{"formula": "hydroxylated monoclinic HfO2(-111), with 2.3 terminal OH and 2.3 bridging OH per nm²", "case": "C atom (in C3NiO3; bonded to O and Ni, and to Hf of the surface) of the adsorbed product of the step Ni(CO)4 → Ni(CO)3* + CO, coverage 0.76 per nm²", "xc": "r²SCAN+rVV10", "remark": "the product may have lower forms", "d(C–O) [angstrom]": 1.15, "d(C–Ni) [angstrom]": 1.76, "distance from adsorbate C to the bonded surface Hf atom [angstrom]": 2.90, "vertical distance above the highest heavy atom of the adsorbate-free surface [angstrom]": 1.2}